Calculated properties

Q: What does PBEsol give for the neutral point defect Va_Sc (site 1 of 2) in La3O6Sc (R-3) (40 atoms per supercell)?
A: The net spin moment of the cell is 3 μB and the largest spin moment on one atom is 0.184 μB.

Task: estimate the r2SCAN result for a CaLa2O2(100) slab (I4/mmm) (8.2 Å thick).
Answer: mean distance to the nearest neighbour 2.554 Å, distance between the film's outermost nuclei 6.272 Å and shortest distance between two atoms 2.282 Å

Q: What does r2SCAN give for Hf3Ni2Ru4Sc3 (I4/mmm)?
A: The longitudinal speed of sound in a polycrystal is 5.217 km/s, the transverse speed of sound in a polycrystal is 2.843 km/s and the elastic Debye temperature is 372.4 K.

Q: What does TASK give for a neutral Sb-on-S antisite (next to 1 H) in HSbS2 (P-1) (32-atom cell)?
A: The largest spin moment on one atom is 0.239 μB.

Task: estimate the HISS result for the (10-10) surface of Ga6P5As (P31m) (17.4 Å film).
Answer: electron affinity 3.62 eV

Task: estimate the M06-SX result for NPSc2 (P4/mmm).
Answer: theoretical band gap 0.00 eV

Task: estimate the PBEsol result for the (11-20) surface of HgSbP (P3m1) (5.8 Å film).
Answer: theoretical smallest direct gap 0.762 eV

Q: What does rMS-RPBEl give for the (010) surface of VWAsP (Pmn21) (17.1 Å film) (remark: doubtful: it includes the strain energy of another functional's geometry)?
A: The surface energy is 2.02 J/m².